Calculated properties

DFT-LDA gives trigonal C4 Ge2 Pb5 Sn1 in P3m1 (pressurized to 0.5 GPa) a density of states within about 0.4 eV of the Fermi level of 0.193 states/eV per atom. MS2 gives NbMo3S8 in Pmm2 a density of states within about 0.4 eV of the Fermi level of 0.226 states/eV per atom. r²SCAN predicts that W5Ge3 in P63/mcm (-1% biaxial strain in the (10-10) plane) has a density of states within about 0.4 eV of the Fermi level of 0.650 states/eV per atom. PBE+D3(BJ) predicts that hexagonal B5 P6 Sc1 in P-62m has a density of states within about 0.4 eV of the Fermi level of 0.170 states/eV per atom.